r²SCAN predicts that TbCoSi2 (Cmcm) has an elastic constant (C44) of 82.1 GPa, an elastic constant (C55) of 51.5 GPa and an elastic constant (C66) of 72.6 GPa.